DFT results

EuGe2-type CaSi<sub>2</sub>(11-20) surface, 11.6 Å film by PET-OMAD-S (machine-learned potential) → surface energy γ 0.75 J m-2